{"formula": "monoclinic PtNi3GeSi3", "sg": "Pm, No. 6", "xc": "DFT-PBE", "length of lattice vector a [Å]": 5.332, "b-axis length [Å]": 3.452, "lattice constant c [Å]": 5.832, "ρ [g/cc]": 8.169, "avg. NN distance rNN [Å]": 2.345, "conventional-cell β [°]": 90.13}
{"formula": "tetragonal Ti4Co5Ni", "sg": "P4/mmm, No. 123", "case": "+1% biaxial strain in the (110) plane, other dimensions held", "xc": "DFT-PBEsol", "near-EF spin polarization [%]": -20.45, "avg. in-plane stress (+ = tension) [GPa]": 4.342}
{"formula": "tetragonal ZrTaCoSi2", "sg": "I-4m2, No. 119", "case": "-2% biaxial strain in the (001) plane", "xc": "DFT-PBE", "volume per atom [Å3/atom]": 16}
{"formula": "tetragonal La2RuAlO6", "sg": "P4/mmm, No. 123", "case": "at 8 GPa", "xc": "AM05", "density of states N(E) averaged over approximately EF ± 0.2 eV [states/eV per atom]": 0.271}
{"formula": "trigonal TaWSSe3", "sg": "P3m1, No. 156", "xc": "r2SCAN+rVV10", "volume per atom [Å3/atom]": 21}
{"formula": "K2MoCl3Br3", "sg": "R3m", "case": "-2.25% uniaxial strain along [0001], other dimensions held", "xc": "PET-OMat-S (machine-learned potential)", "E_strained − E_unstrained [meV/atom]": 1.116, "uniaxial stress σ (positive in tension) [GPa]": -0.527}
{"formula": "monoclinic SnSi3O8", "sg": "C2, No. 5", "xc": "DFT-HSE06", "calculated energy band gap [eV]": 5.4}
{"formula": "PbGeSiO6", "sg": "P2", "case": "on the lattice of SnGeSiO6", "xc": "DFT-PBE", "avg. NN distance rNN [Å]": 1.724, "average distance from the Pb site to its 4 nearest neighbors [Å]": 2.070}
{"formula": "orthorhombic Ga2AlAs3", "sg": "Imm2, No. 44", "case": "-0.8% uniaxial strain along [010]", "xc": "GFN1-xTB (tight binding)", "volume per atom [Å3/atom]": 23}
{"formula": "RbN2", "sg": "I4/mmm", "case": "+0.75% biaxial strain in the (100) plane", "xc": "DFT-PBEsol", "calculated energy band gap [eV]": 0.0}
{"formula": "hexagonal PbHCl", "sg": "P6_3/mmc, No. 194", "xc": "RPBE", "enthalpy of formation [eV atom⁻¹]": -0.3}
{"formula": "Pb2ZrTiO6", "sg": "Pmm2", "case": "+2.4% biaxial strain in the (010) plane, other dimensions held", "xc": "DFT-PBE", "avg. NN distance rNN [Å]": 2.042, "shortest bond length from Ti to its first coordination sphere [Å]": 1.733, "d_max from Ti to its first coordination shell [Å]": 2.109}
{"formula": "tetragonal MgScSe2I", "sg": "I-4m2, No. 119", "case": "at 6 GPa", "xc": "GW (G₀W₀@PBE)", "calculated minimum direct energy gap [eV]": 3.154}
{"formula": "trigonal WVS2Se2", "sg": "P3m1, No. 156", "xc": "PBE+D3(BJ)", "total magnetic moment per atom [μ_B/atom]": 0.1}
{"formula": "CdZnAl4O8", "sg": "Cm", "xc": "SevenNet-0 (machine-learned potential)", "VRH shear modulus G [GPa]": 41.60, "VRH Young's modulus [GPa]": 115.2}
{"formula": "orthorhombic Li2ClI", "sg": "Amm2, No. 38", "xc": "DFT (LDA)", "remark": "doubtful", "harmonic mean of the directional hole effective masses [m_e]": 0.520}